First-principles data

Task: estimate the HSE06 (partly with r2SCAN force constants) + T-matrix and Boltzmann transport result for a phosphorus atom occupying a germanium lattice site (P_Ge) in zincblende Ge0.5Si0.5 (ordered model, charge +1, no free-carrier scattering, 1e20 defects/cm³) (remark: the same calculation in r2SCAN missed its lab check on dopants that give free carriers; the real, disordered material conducts heat much less well).
Answer: lattice thermal conductivity at 300 K with defect scattering from the mass difference only 98.8 W/(m·K) and κ_L (300 K, defect IFC perturbation only) 120 W/(m·K)

Task: estimate the PBEsol (partly with r2SCAN force constants) + T-matrix and Boltzmann transport result for Na on In's site in ZnInGaO4 [R3m] (ordered model, charge -2, no free-carrier scattering, 1e20 defects/cm³, averaged over directions) (remark: the same calculation in r2SCAN missed its lab check on dopants that give free carriers; the defect's scattering is probably a little low; the change in the bonds probably reaches beyond the atoms calculated; the real, disordered material conducts heat much less well).
Answer: phonon thermal conductivity at 300 K with mean free paths limited to 20 nm by boundary scattering 4.88 W/(m·K), phonon thermal conductivity at 300 K with mean free paths limited to 100 nm by boundary scattering 8.35 W/(m·K) and phonon thermal conductivity at 300 K with mean free paths limited to 1000 nm by boundary scattering 13.9 W/(m·K)

Task: estimate the HSE06 (partly with r2SCAN force constants) + T-matrix and Boltzmann transport result for Na on Ga's site in beta-Ga2O3 [C2/m] (octahedral Ga site, charge -2, no free-carrier scattering, 1e20 defects/cm³, averaged over directions) (remark: the same calculation in r2SCAN missed its lab check on dopants that give free carriers; the defect's scattering is probably a little low).
Answer: κ_L (300 K, defect IFC perturbation only) 14.2 W/(m·K)

Task: estimate the r2SCAN + T-matrix and Boltzmann transport result for a platinum atom occupying a silicon lattice site (Pt_Si) in 3C-SiC (charge +2, no free-carrier scattering) (remark: this method missed its lab check on dopants that give free carriers; the defect's scattering is probably a little low; rough, as it's largely extrapolated to long waves).
Answer: phonon heat conductivity for 1 × 10²¹ defects per cubic centimeter at 300 K 45.0 W/(m·K)

Q: What does r2SCAN + T-matrix and Boltzmann transport give for an antimony atom occupying an aluminum lattice site (Sb_Al) in corundum (Al2O3) (neutral, averaged over directions) (remark: this method missed its lab check; may not be converged in the phonon mesh)?
A: The κ_ph (T = 300 K, n_def = 1 × 10¹⁷ cm⁻³) is 39.5 W/(m·K), the κ_ph (T = 300 K, n_def = 1 × 10¹⁸ cm⁻³) is 39.2 W/(m·K), the k_L (300 K, defect conc. 1e19 cm⁻³) is 36.7 W/(m·K), the lattice thermal conductivity (LTC) with 1 × 10^20 defects/cm^3 at T = 300 K is 26.7 W/(m·K) and the phonon heat conductivity for 1 × 10²¹ defects per cubic centimeter at 300 K is 12.1 W/(m·K).

Q: What does HSE06 (partly with r2SCAN force constants) + T-matrix and Boltzmann transport give for an arsenic atom occupying a boron lattice site (As_B) in zincblende BP [F-43m, cubic] (charge +2, no free-carrier scattering) (remark: the same calculation in r2SCAN missed its lab check on dopants that give free carriers; from a small supercell, whose images affect the defect strongly)?
A: The κ_ph (T = 300 K, n_def = 1 × 10¹⁷ cm⁻³) is 531 W/(m·K), the κ_ph (T = 300 K, n_def = 1 × 10¹⁸ cm⁻³) is 496 W/(m·K), the k_L (300 K, defect conc. 1e19 cm⁻³) is 369 W/(m·K), the lattice thermal conductivity (LTC) with 1 × 10^20 defects/cm^3 at T = 300 K is 183 W/(m·K) and the phonon heat conductivity for 1 × 10²¹ defects per cubic centimeter at 300 K is 62.1 W/(m·K).

Task: estimate the PBEsol (partly with r2SCAN force constants) + T-matrix and Boltzmann transport result for nickel in an interstitial position (Ni_i) in wurtzite AlN (charge +2, 2 unpaired electrons, no free-carrier scattering, averaged over directions) (remark: the same calculation in r2SCAN missed its lab check on dopants that give free carriers; the defect's scattering is probably a little low; leaves out scattering by the defect's spin or reorientation).
Answer: κ_ph (T = 300 K, n_def = 1 × 10¹⁷ cm⁻³) 312 W/(m·K), κ_ph (T = 300 K, n_def = 1 × 10¹⁸ cm⁻³) 306 W/(m·K), k_L (300 K, defect conc. 1e19 cm⁻³) 262 W/(m·K), lattice thermal conductivity (LTC) with 1 × 10^20 defects/cm^3 at T = 300 K 138 W/(m·K) and phonon heat conductivity for 1 × 10²¹ defects per cubic centimeter at 300 K 45.8 W/(m·K)

Task: estimate the r2SCAN + T-matrix and Boltzmann transport result for a vacant As lattice site in zincblende AlAs (charge +3, no free-carrier scattering) (remark: this method missed its lab check on dopants that give free carriers; the defect's scattering is probably a little low; a lower structure may have been missed; this charge state may not be the stable one).
Answer: κ_ph (T = 300 K, n_def = 1 × 10¹⁷ cm⁻³) 99.7 W/(m·K), κ_ph (T = 300 K, n_def = 1 × 10¹⁸ cm⁻³) 92.9 W/(m·K), k_L (300 K, defect conc. 1e19 cm⁻³) 60.6 W/(m·K), lattice thermal conductivity (LTC) with 1 × 10^20 defects/cm^3 at T = 300 K 22.1 W/(m·K) and phonon heat conductivity for 1 × 10²¹ defects per cubic centimeter at 300 K 6.92 W/(m·K)